At the r2SCAN level, an O atom (of a hydroxyl; neighbours In at 2.15 Å (which has 6 O), In at 2.19 Å (6 O), In at 2.48 Å (6 O); H at 0.964 Å; 0.96 Å from the defect) at interstitial H (charge +1; as a hydroxyl; nearest metals In at 2.6 Å, Zn at 2.7 Å, In at 2.8 Å, Ga at 3.0 Å and In at 3.1 Å) in amorphous InGaZnO4 of low density (5.53 g/cm³) (remark: such values missed their lab check; a learned potential made the glass) shows a ¹⁷O quadrupole coupling constant (C_Q) of -7.44 MHz and an asymmetry parameter η of the electric field gradient tensor of 0.35.